r2SCAN meta-GGA run on Ni substituting for Sc at the coincidence interface of Al3Sc(111) with Ti(0001), most stable site, one solute atom per 0.87 nm², matched at 1:4 surface cells, rotated by 0°, Ti strained by -1.6% and -1.6% (remark: an idealized interface, with no sites tried inside the Ti) finished: distance between the nickel solute and its closest aluminum neighbor = 2.55 Å, distance between the nickel solute and its closest titanium neighbor = 3.11 Å, Voronoi cell volume of the Ni solute = 15.5 Å3
r2SCAN meta-GGA run on Ni substituting for Al at the (112)[1-10] symmetric tilt grain boundary in θ-CuAl2, most stable site, one solute atom per 0.83 nm² finished: distance between the nickel solute and its closest aluminum neighbor = 2.32 Å, distance between the nickel solute and its closest copper neighbor = 2.47 Å, Voronoi cell volume of the Ni solute = 12.6 Å3